Simulation summary

Compound  Symmetry  Method  Remark  ε∞ (isotropic average)
Sc3InGa2N6  P3m1, no. 156  DFT (PBEsol)  doubtful  6.846